| crystal | symmetry | functional | compression modulus [GPa] |
|---|---|---|---|
| rhombohedral ScIrH$_6$ | R$\bar{3}$m | r2SCAN meta-GGA | 84 |
| GdRuO4 | Pc | r2SCAN meta-GGA | 159 |